First-principles data

## LaYO$_2$I$_2$ (space group P4mm, tetragonal), temperature: 300
r²SCAN+D4 results
highest directional κ$_L$ at 300 K (r2SCAN+vdW): 5.6 W/(m K)
smallest principal value of the lattice thermal conductivity tensor at 300 K from the Boltzmann transport equation with r²SCAN: 0.48 W/(m K)
r2SCAN-BTE orientationally averaged lattice thermal conductivity at 300 K in the isotopically pure limit: 3.92 W/(m K)
average relative linewidth ⟨Γ/ω⟩ at 300 K from the r2SCAN phonon Boltzmann equation: 2.1 %
r2SCAN BTE mean free path Λ$_{50}$ at 50% thermal conductivity accumulation at 300 K: 12.4 nm

## BaAl4O7 (space group C2/c), gap: G0W0
the Bethe-Salpeter equation (on r²SCAN's bands, from G0W0's gap) results
calculated first bright exciton energy (based on the G0W0 gap): 6.09 eV

## ZrIrPt intermetallic (space group Pnma, orthorhombic), wavelength: 450, thickness: 10
PBEsol results
chroma C*: 2
α$_{sol}$ (flat surface): 42 %
luminous transmittance in daylight (10 nm film): 16 %
width of the photon-energy range with indefinite permittivity: 0.00 eV
reflectance difference between polarizations at 450 nm: 3 points

## RaBaPt$_2$ intermetallic (space group P$\bar{6}$m2, hexagonal)
r2SCAN results
E$_f$: -0.83 eV atom⁻¹

## SrTh$_2$N$_2$F$_4$ (space group I4/mmm, tetragonal)
PBEsol, harmonic results
minimum PBEsol ω$_{opt}$ at Γ (< 0 if imaginary): 75 cm⁻¹
GGA-PBEsol frequency of the top Gamma-point phonon excluding the LO shift: 609 cm⁻¹
PBEsol-calculated frequency of the lowest-lying cell-doubling phonon (negative for an unstable mode): 32 cm⁻¹
GGA-PBEsol frequency of the leading phonon instability (negative, 0 if absent): 0 cm⁻¹
ω$_{max}$ (PBEsol phonons): 673 cm⁻¹
average phonon wavenumber in GGA-PBEsol: 258 cm⁻¹

## RbAgSe (space group Pnma)
HSE06 results
calculated E$_{gap}$: 2.93 eV

## TlMoO$_2$F$_3$ (space group P2$_1$, monoclinic)
r2SCAN results
E$_f$: -2.34 eV atom⁻¹

## Ca$_2$PCl (space group R$\bar{3}$m, rhombohedral)
r²SCAN+rVV10 with independent particles and HSE06's gap, at long wavelengths results
static birefringence Δn (IPA): 0.050
static refractive index in the independent-particle approximation: 2.28

## CsSiPTe (space group C2, monoclinic)
r²SCAN+rVV10 results
calculated E$_g$ (direct): 1.66 eV

## MoTeO$_6$ (space group P$\bar{1}$, triclinic)
r2SCAN results
crystallographic density D$_x$: 5.49 g/cm³
energy relative to competing phases: 22 meV per atom
cohesive energy: 4.60 eV atom⁻¹

## SrYSi2 (space group Amm2)
r2SCAN results
crystallographic density D$_x$: 3.94 g/cm³
energy relative to competing phases: 106 meV per atom
cohesive energy: 4.43 eV atom⁻¹
DOS at the Fermi level: 0.56 per eV per atom

## PaPtP (space group P63/mmc)
PBEsol results
crystallographic density D$_x$: 13.61 g/cm³
DOS at the Fermi level: 0.78 per eV per atom